According to PBEsol on HSE06 geometries, interstitial O next to interstitial O in alpha-quartz SiO2 (P3221) (charge +1, spin 1/2, about C2 symmetry) has a net spin on all the O atoms of 0.99 electrons and a net spin on all the Si atoms of 0.01 electrons.

At the r²SCAN on HSE06 geometries level, interstitial Zr (Zr_i) in baddeleyite (ZrO2) (charge state +1, total spin 1/2, approximate point group C1) shows a net spin on all the O atoms of 0.26 electrons and a net spin on all the Zr atoms of 0.74 electrons.

According to DD-PBE0 on HSE06 geometries, a W-for-Ti substitution (W_Ti) in rutile (TiO2) (charge +1, spin 1/2, about D2h symmetry) has a net spin on all the O atoms of 0.15 electrons, a net spin on all the Ti atoms of 0.28 electrons and a net spin on all the W atoms of 0.57 electrons.

According to r²SCAN on HSE06 geometries, Sn on Zn's site next to a vacancy of Zn in wurtzite ZnO (P63mc) (charge +2, spin 1, about Cs symmetry) has a net spin on all the O atoms of 1.83 electrons, a net spin on all the Sn atoms of 0.00 electrons and a net spin on all the Zn atoms of 0.17 electrons.

According to DD-PBE0 on HSE06 geometries, the O-Pt pair (O_i–Pt_Si) in Si (q = +1, S = 1/2, approximate Cs symmetry) (remark: probably depends on the cell's size) has a net spin on all the O atoms of 0.01 electrons, a net spin on all the Pt atoms of 0.14 electrons and a net spin on all the Si atoms of 0.85 electrons.

At the r²SCAN on HSE06 geometries level, a vacancy on the Sn sublattice (V_Sn) in rutile SnO2 (net charge -2, total spin 1, approximate point group Ci) (remark: this charge is never the stable one) shows a net spin on all the O atoms of 2.04 electrons and a net spin on all the Sn atoms of -0.03 electrons.

According to DD-PBE0 on HSE06 geometries, a vacancy on the O sublattice (V_O) in cubic Y2O3 (charge state -1, total spin 1/2, approximate point group C1) has a net spin on all the O atoms of 0.37 electrons and a net spin on all the Y atoms of 0.63 electrons.

According to DFT-HSE06, a vacancy on the Si sublattice (V_Si) in zircon-type ZrSiO4 (charge state -1, total spin 1/2, approximate point group C1) (remark: the state is in doubt) has a net spin on all the O atoms of 1.00 electrons, a net spin on all the Si atoms of 0.00 electrons and a net spin on all the Zr atoms of 0.00 electrons.